Computed values

r2SCAN+D3(BJ) predicts that PtSnTe3S (P3m1) (-1% uniaxial strain along [11-20]) (remark: without LO-TO splitting) has a maximum zone-center phonon frequency (no LO-TO splitting) of 253 cm⁻¹.

PBEsol gives RuAl5 (P4/mmm) (remark: without LO-TO splitting) a maximum zone-center phonon frequency (no LO-TO splitting) of 384 cm⁻¹.

r2SCAN predicts that BaCu2TiTe3Se (P1) (remark: without LO-TO splitting) has a maximum zone-center phonon frequency (no LO-TO splitting) of 307 cm⁻¹.

r2SCAN+D3(BJ) predicts that Ag2HfI6 (R-3) (remark: without LO-TO splitting) has a maximum zone-center phonon frequency (no LO-TO splitting) of 145 cm⁻¹.

HSE06 predicts that Ga2Al3P4As (Imm2) (at 4 GPa) (remark: without LO-TO splitting) has a maximum zone-center phonon frequency (no LO-TO splitting) of 491 cm⁻¹.

r2SCAN gives ScRhZn4 (F-43m) (uniaxially strained by +2.4% along [001]) (remark: without LO-TO splitting) a maximum zone-center phonon frequency (no LO-TO splitting) of 335 cm⁻¹.

PBEsol gives GaInAsSb (P3m1) (remark: without LO-TO splitting) a maximum zone-center phonon frequency (no LO-TO splitting) of 249 cm⁻¹.

r2SCAN gives VB2 (R-3m) (-1.6% uniaxial strain along [0001]) (remark: without LO-TO splitting) a maximum zone-center phonon frequency (no LO-TO splitting) of 983 cm⁻¹.